Computed values

We ran harmonic transition-state theory on rev-vdW-DF2 on the elementary step cyclo[CH2CH2CH2CH2CHCH]* → cyclo[CH2CH2CH2CHCHCH]* + H* on the Mo(111) surface (remark: this method missed its lab check on barriers) and found that its log10 of the forward rate constant in s⁻¹ at 200 °C is 11.1, its log10 of the forward rate constant in s⁻¹ at 300 °C is 11.5, its log10 of the forward rate constant in s⁻¹ at 400 °C is 11.8, its log10 of the reverse reaction rate per site in s⁻¹ at unit coverages and 300 °C is 7.5 and its log10 of the reactive sticking coefficient at 300 °C is 0.0.
When the CCHCHCHC + O → CCHCCHC + OH reaction with all species adsorbed on Ru(0001) is calculated with harmonic transition-state theory on RPBE//rev-vdW-DF2 (remark: the barrier may be too low, as DFT didn't follow the whole path), the log10 k_fwd (s⁻¹ per site, unit coverages) at 200 °C is -12.3, the log10 k_fwd (s⁻¹ per site, unit coverages) at 300 °C is -7.9, the log10 k_fwd (s⁻¹ per site, unit coverages) at 400 °C is -4.7 and the log10 of the reverse reaction rate per site in s⁻¹ at unit coverages and 300 °C is 2.9.